Q: What does r²SCAN give for CuAuO2 in C2/m, No. 12?
A: The site-projected magnetic moment of Cu is 0.19 μ_B and the site-projected magnetic moment of O is 0.04 μ_B.

Q: What does r²SCAN+rVV10 give for Ce4GePo3 in I4/mmm, No. 139?
A: The site-projected magnetic moment of Ge is -0.04 μ_B.

Task: estimate the r²SCAN+rVV10 result for Eu2GeI6 in P-31m, No. 162.
Answer: site-projected magnetic moment of Eu 6.92 μ_B

Q: What does r²SCAN give for Ba6EuCl2F12 in P-6, No. 174?
A: The site-projected magnetic moment of Eu is 6.73 μ_B.

Task: estimate the r²SCAN result for Ca2Fe2Ni15 in R-3m, No. 166.
Answer: site-projected magnetic moment of Ca -0.06 μ_B and site-projected magnetic moment of Fe 3.05 μ_B

Task: estimate the r²SCAN result for K2NaPuF6 in P21/c.
Answer: site-projected magnetic moment of Pu 4.36 μ_B

Q: What does r²SCAN give for BaSr2Ca4 in P3m1, No. 156?
A: The site-projected magnetic moment of Ba is -0.07 μ_B.

Task: estimate the r²SCAN result for NiZr6Cl15 in Im-3m, No. 229.
Answer: site-projected magnetic moment of Ni 0.31 μ_B and site-projected magnetic moment of Zr 0.06 μ_B

Task: estimate the r²SCAN+rVV10 result for YPu2Br6 in C2/m, No. 12.
Answer: site-projected magnetic moment of Y -0.08 μ_B and site-projected magnetic moment of Pu 5.35 μ_B

Q: What does r²SCAN give for Ba3CaAg2 in C2/m, No. 12?
A: The site-projected magnetic moment of Ca is 0.03 μ_B.

Q: What does r²SCAN give for K3Ba3IrO8 in R-3m?
A: The site-projected magnetic moment of Ir is 0.88 μ_B.

Task: estimate the r²SCAN result for Y2Mn2B2C in C2/m, No. 12.
Answer: site-projected magnetic moment of Mn 1.62 μ_B, site-projected magnetic moment of B -0.15 μ_B and site-projected magnetic moment of C -0.17 μ_B

Task: estimate the r²SCAN+rVV10 result for KGdAuSe3 in Cmcm.
Answer: site-projected magnetic moment of Gd 6.99 μ_B and site-projected magnetic moment of Au -0.09 μ_B

Task: estimate the r²SCAN result for Sr2EuAmO6 in P2_1/c, No. 14.
Answer: site-projected magnetic moment of Eu 5.93 μ_B and site-projected magnetic moment of Am 3.98 μ_B

Q: What does r²SCAN+rVV10 give for Na3GdBr6 in P2_1/c, No. 14?
A: The site-projected magnetic moment of Gd is 6.97 μ_B.

Q: What does r²SCAN give for YbCd3O4 in Cmmm?
A: The site-projected magnetic moment of Yb is 0.41 μ_B.